Crystal; Space group; System; Theory; Remark; Result
Mg3Ni5O8; R-3m, No. 166; palladium on the nickel site (Pd_Ni) (site 1 of 3), 1 out of 10; GGA-PBEsol; "not the ground state; doubtful: the cells may be in different spin or electronic states, so their differences needn't come from the stated change"; substitution energy E_sub 1.90 eV
SrHN; Pnma; (010) surface, 7.8 Å film; vdW-DF-cx; doubtful: it includes the strain energy of another functional's geometry; γ_surf 0.86 J/m^2
MoNi2(001) slab; Cmcm, No. 63; slab thickness = 6.2 Å; r²SCAN; -; work function Φ 4.93 eV
RbGaCr2O8; C2/m, No. 12; niobium on the chromium site (Nb_Cr), 1 out of 6; HSE06; -; "lattice parameter a 8.985 Å; b-axis lattice constant 5.485 Å; cell length c 8.096 Å; average nearest-neighbor distance at the 4-coordinate dopant site 1.839 Å; volumetric strain based on volume per atom 2.865 %"
MgZrCo2(110) slab; Fm-3m, No. 225; slab thickness = 4.3 Å; r²SCAN; -; γ_surf 1.88 J/m^2
Cu3Au-type MnNi3; -; molybdenum on the nickel site (Mo_Ni), 1 out of 24; GGA-PBEsol; doubtful; substitution energy E_sub 0.37 eV
HfNbSn2S8; P3m1, No. 156; antimony on the tin site (Sb_Sn) (site 2 of 2), 1 out of 6; TM; -; D(E) averaged from about 0.4 eV below to about 0.4 eV above EF 0.261 states/eV per atom
Mg3RhAg; C2/c, No. 15; indium on the magnesium site (In_Mg) (next to 2 Ag, 9 Mg and 3 Rh), 1 out of 18; GGA-PBEsol; -; D(E) averaged from about 0.4 eV below to about 0.4 eV above EF 0.387 states/eV per atom